The reaction B-N-H* + Ti(NMe2)4 → B-N-Ti(NMe2)3* + HNMe2 (next cycle's ligand exchange; following N-H* + BCl3 → N-BCl2* + HCl and then N-BCl2* + NH3 → N-BCl(NH2)* + HCl and then N-BCl(NH2)* + NH3 → N-B(NH2)2* + HCl; the grafted B is bonded to one NH of the surface) on β-Si3N4(0001) with 6.0 NH2 and 6.0 NH per nm² (1.50 nm² cell) was studied in transition-state theory on r2SCAN+rVV10 (remark: this method missed its lab check on barriers), where its log10(k/s⁻¹) from the adsorbed state at 100 °C equals 5.5, its log10(k/s⁻¹) from the adsorbed state at 200 °C equals 6.9, its log10(k/s⁻¹) from the adsorbed state at 300 °C equals 7.8 and its log10(k/s⁻¹) from the adsorbed state at 400 °C equals 8.5.